Rb2Nb2P2S11 (space group P21/m)
functional: r2SCAN+rVV10
electrons per atom (filled shells, Rb 4p): 6.0
band centre from the valence band top (filled shells, Rb 4p): -10.56 eV
electrons per atom (filled shells, Nb 4d): 3.9
band centre from the valence band top (filled shells, Nb 4d): -2.96 eV
electrons per atom (filled shells, P 3p): 2.8
electrons per atom (filled shells, S 3p): 4.5

RaVP$_{2}$O$_{8}$ (space group C2/m, No. 12)
functional: r2SCAN+U
nearest neighbours (P–O): 1.52 Å
nearest neighbours (V–O): 1.84 Å
nearest neighbours (Ra–O): 2.86 Å

Zn$_{2}$Ti$_{4}$O (space group Fd-3m, No. 227)
functional: r2SCAN
volume: 14 Å³ per atom

Al$_{2}$Y$_{3}$Ge$_{2}$ (space group Immm, No. 71)
functional: r2SCAN
elastic constant (C11): 178 GPa
elastic constant (C12): 55.6 GPa
elastic constant (C13): 36.1 GPa
elastic constant (C22): 116 GPa
elastic constant (C23): 37.2 GPa
elastic constant (C33): 179 GPa

cotunnite-type PbBr2 (space group Pnma)
functional: r2SCAN+rVV10 shifted to the HSE06 gap
refractive index at 589 nm (along a): 2.46
refractive index at 589 nm (along b): 2.51
refractive index at 589 nm (along c): 2.46
measured: refractive index = 2.53 (white light)

Pt$_{4}$NiMg$_{5}$ (space group P4/mmm, No. 123)
functional: r2SCAN
reflectance (450 nm): 60 %
reflectance (550 nm): 60 %
reflectance (633 nm): 65 %
reflectance (650 nm): 67 %

AlCu$_{2}$Ca$_{8}$ (space group C2/m, No. 12)
functional: r2SCAN
mean Bader charge (Ca): 1.12 e
mean Bader charge (Cu): -2.97 e
mean Bader charge (Al): -3.01 e

CrSrAsO$_{6}$ (space group P312, No. 149)
functional: r2SCAN+U
gap slope with pressure: 3.4 meV/GPa
calculated gap slope with log volume: -0.36 eV
calculated least direct gap slope with log volume: -0.38 eV
log moment slope with log volume: 0.66
hydrostatic bulk modulus: 105 GPa

Sc3HfZn4 (space group P4/mmm)
functional: r2SCAN
states at the Fermi level per eV per atom of its element (Sc 3d): 1.30
states at the Fermi level per eV per atom of its element (Hf 5d): 1.26
states at the Fermi level per eV per atom of its element (Zn 3d): 0.022

Al$_{2}$AuCu$_{6}$ (space group P-1, No. 2)
functional: r2SCAN
volume: 13 Å³ per atom

NaBa4CuO4(CO3)2 (space group I-42m)
functional: HSE06
calculated band gap: 2.8 eV

Np$_{2}$CdTl$_{3}$O$_{9}$ (space group P-3m1, No. 164)
functional: r2SCAN+U
magnetic moment: 0.0 μB per atom

HoPmK$_{2}$Te$_{4}$ (space group P2/m, No. 10)
functional: r2SCAN+rVV10
remark: 4f levels left out
energy above hull: 3 meV/atom
density: 5.26 g/cm³
formation energy with spin-orbit coupling: -1.644 eV/atom

ScCuCs$_{2}$Br$_{6}$ (space group Fm-3m, No. 225)
functional: r2SCAN+rVV10
field gradient Vzz (Cs): 0.00 ×10²¹ V/m²
field gradient Vzz (Cu): 0.00 ×10²¹ V/m²
field gradient Vzz (Sc): 0.00 ×10²¹ V/m²
field gradient Vzz (Br): 19.4 ×10²¹ V/m²
field gradient's asymmetry (Br): 0.00
quadrupole coupling size (Br): 145 MHz

Pt$_{4}$La$_{2}$As$_{3}$P (space group P-4m2, No. 115)
functional: r2SCAN
unscreened plasma energy of free electrons: 3.82 eV
least unscreened plasma energy over polarisations: 2.78 eV
lowest plasmon: 13.45 eV
sunlight absorbed by an opaque piece: 48 %
daylight through a 10 nm film: 30 %
width of hyperbolic range: 0.00 eV

Zn$_{2}$Pt$_{2}$Mg$_{3}$ (space group C2/m, No. 12)
functional: r2SCAN
mean Bader basin volume (Mg): 5.8 Å³
mean Bader basin volume (Pt): 30.5 Å³
mean Bader basin volume (Zn): 15.6 Å³

AgGe$_{3}$Te$_{4}$ (space group Pm, No. 6)
functional: r2SCAN+rVV10
absorption of a small sphere in water (400 to 700 nm): 8.4 μm²/μm³
absorption of a small sphere in water (700 to 1350 nm): 3.0 μm²/μm³

CICl$_{2}$F$_{3}$ (space group Cmce, No. 64)
functional: r2SCAN+rVV10
mean Bader charge (C): 1.97 e
mean Bader charge (I): 0.95 e
mean Bader charge (Cl): -0.47 e
mean Bader charge (F): -0.66 e

V$_{2}$Mg$_{2}$CuO$_{8}$ (space group P2$_{1}$/c, No. 14)
functional: r2SCAN
mean spins with what they induce (Cu): 1 μB

Cd$_{3}$Na$_{2}$O$_{4}$ (space group C2/m, No. 12)
functional: r2SCAN
hole mass (along b): 0.44 m_e
hole mass (along [10−1]): 8.0 m_e

Pd$_{3}$La$_{2}$GeSi$_{4}$ (space group P-4m2, No. 115)
functional: r2SCAN
interband ε2 (3 eV): 13
interband ε2 (5 eV): 8.3

C5H6BiCl4N (space group Cc)
functional: r2SCAN+rVV10
hole mass (along b): 1.1 m_e
hole mass (along a): 1.1 m_e
hole mass (normal to the ab plane): 12 m_e

Au$_{5}$Pt$_{4}$ (space group I4/mmm, No. 139)
functional: r2SCAN
bulk modulus: 198 GPa

Sn$_{2}$AgSbSe$_{4}$ (space group P2/m, No. 10)
functional: r2SCAN+rVV10
states at the Fermi level: 0.13 per eV per atom